DFT results

Q: What does r2SCAN give for interstitial C at the (101) twin boundary in C54 TiSi2 (2.49 solute atoms per nm², with a the shortest axis and c the longest)?
A: The nearest-neighbor C-Si distance (shortest) is 1.85 Å, the nearest-neighbor C-Ti distance (shortest) is 2.09 Å, the Bader partial charge on the C solute is -2.78 e and the solute-induced expansion normal to the boundary (relative to the clean boundary) is 0.16 Å.